Simulation summary

## TiN(111) capped by a complete NH layer occupying the next N layer's sites, reaction N-H* + WF6 → N-WF5* + HF (first ligand exchange), 0.93 nm² supercell
r2SCAN+rVV10 results
new W-N bond length in the product: 2.07 angstrom

## α-cristobalite SiO2(101) with 4.9 single silanols per nm², reaction O-W(NtBu)2(NMe2)* + NH3 → O-W(NtBu)2(NH2)* + HNMe2 (co-reactant's ligand exchange; following O-H* + W(NtBu)2(NMe2)2 → O-W(NtBu)2(NMe2)* + HNMe2; the grafted W is bonded to one O of the surface), 1.63 nm² cell
r2SCAN+rVV10 results
newly formed W–N bond distance in the final state: 2.02 angstrom
newly formed H–O bond distance in the final state: 0.97 angstrom